Crystal & Symmetry & Case & expt. & Method & Remark & Result \\
\hline
Cu₈HgHo₈Pb₇ & Fmm2, no. 42 & - & - & r2SCAN & - & volume 21.9 Å³/atom \\
AuLa₃O(221) slab & Pm3̄m, no. 221 & - & - & r2SCAN+rVV10 & - & surface energy 0.92 J/m2 \\
Cu₂PbS₄Si & P3₂21, no. 154 & - & - & r2SCAN+rVV10 & - & bulk modulus 68 GPa \\
CrN₁₂Ta₁₁(101̄) slab & C2, no. 5 & - & - & r2SCAN & - & work function 4.54 eV \\
Y2PtGe & P21/m & interstitial Cu & - & r2SCAN & - & binding energy of one added Cu atom -1.08 eV; volume that one added Cu atom takes up 10.8 Å³; change of the cell's net moment with one Cu atom added 0.00 μB \\
Cu₆GeZn & Pmm2, no. 25 & - & - & r2SCAN & - & shear modulus 45 GPa; Young's modulus 122 GPa \\
copper(II) metavanadate(100) slab & P1̄, no. 2 & - & - & r2SCAN+U & - & surface energy 0.55 J/m2 \\
AlN₂Y₃ & P6₃/mmc, no. 194 & - & - & r2SCAN & - & formation energy -1.36 eV/atom \\
O₈Pb₂Ti₃ & C2/m, no. 12 & - & - & a learned potential, harmonic, on a structure that the potential relaxed and DFT didn't & - & lowest optical phonon at Γ (negative if imaginary) by a learned potential 73 cm⁻¹; highest phonon at Γ without the LO shift by a learned potential 693 cm⁻¹; lowest phonon among the waves that double the cell (negative if imaginary) by a learned potential -27 cm⁻¹; most imaginary phonon (negative, or 0 if there is none) by a learned potential -32 cm⁻¹; top of the phonon spectrum by a learned potential 738 cm⁻¹ \\
Ga₃Pd₄Sm₂ & C2/m, no. 12 & - & - & r2SCAN & - & volume 19.0 Å³/atom \\
calcium metaniobate(010) slab & Pbcn, no. 60 & - & - & r2SCAN+rVV10 & about 0.6 eV less on a face of like energy & semilocal electron affinity 3.74 eV; semilocal ionisation energy 7.92 eV \\
olivine-type dicalcium germanate & - & - & density = 3.53 g/cm³ (γ, olivine type) & HSE06 & - & calculated least direct gap 5.56 eV; density 3.54 g/cm³; energy above competing phases -44 meV/atom \\
MgNb2Ru3 & P4/mmm & - & - & r2SCAN & - & shear modulus 97 GPa; Young's modulus 247 GPa \\
Hf₄N₅ & I4/m, no. 87 & - & - & RPBE & −0.24 eV on another face & adsorption energy of H by RPBE 0.11 eV \\
O₈Sr₃Ta₂ & C2/c, no. 15 & - & - & HSE06 & - & calculated band gap 5.62 eV \\
ordered Ge₀.₇₅Si₀.₂₅ & P4̄m2, no. 115 & - & - & r2SCAN & - & density 4.63 g/cm³; energy above competing phases 8 meV/atom; cohesive energy 4.07 eV/atom \\
BaBeO₄Si & Cm, no. 8 & - & - & r2SCAN+U, at the ground state's structure & - & estimated depth of Ce³⁺'s 5d level below the conduction band 1.39 eV \\
mullite-type Bi₂Fe₄O₉ & - & - & - & r2SCAN+rVV10 & - & elongation of the equilibrium shape 1.19; flatness of the equilibrium shape 1.02; share of the equilibrium shape on its main form of face 32 %; mean surface energy of the equilibrium shape 1.12 J/m²; formation energy of a 5 nm particle -1.472 eV per atom; sphericity of the equilibrium shape 0.945 \\
GaO₆SbTi & P4₂nm, no. 102 & - & - & r2SCAN & - & formation energy -2.29 eV/atom \\
Ag₂₆CrF₂₇(110) slab & Fm3̄m, no. 225 & - & - & r2SCAN & perhaps lowered by a distortion & surface energy 0.45 J/m2 \\
Ag₂₄RhSn₇ & Imm2, no. 44 & - & - & r2SCAN & - & density 9.89 g/cm³; energy above competing phases 83 meV/atom; cohesive energy 2.99 eV/atom; states at Fermi level 0.31 per eV per atom \\
cubic strontium tin oxide & - & - & - & r2SCAN+rVV10 & - & shear modulus 104 GPa; Young's modulus 260 GPa \\
BaSb₃Sr(110) slab & Pnna, no. 52 & - & - & r2SCAN+rVV10 & - & surface energy 0.53 J/m2 \\
As₈B₁₅InP₈(110) slab & C2, no. 5 & - & - & r2SCAN & may be polar & surface energy 1.48 J/m2 \\
Cd7Al8SnSb8Te8 & P1 & - & - & HSEsol & - & calculated band gap 1.17 eV \\
C₁₅Mg₃₂Si & Im3̄m, no. 229 & - & - & r2SCANh & - & density 2.49 g/cm³; energy above competing phases 187 meV/atom \\
CGeTaV & P3̄m1, no. 164 & - & - & r2SCAN & - & bulk modulus 205 GPa \\
BiS₃Sb & Pnma, no. 62 & - & - & HSE06+D3 & - & calculated band gap 1.61 eV \\
full-Heusler Na₂SbTl & - & - & - & r2SCAN+rVV10 & - & calculated band gap 0.75 eV \\
CdPtSm & P6̄2m, no. 189 & - & - & r2SCAN & - & energy of the cheapest swap of two unlike atoms 1.03 eV \\
Cd₂CuGaTe₄ & I4̄, no. 82 & - & - & DD-r2SCANH with spin-orbit coupling & - & calculated band gap 1.08 eV \\
Pd5Cu3 & Cmmm & - & - & r2SCAN+rVV10 & - & volume 13.5 Å³/atom \\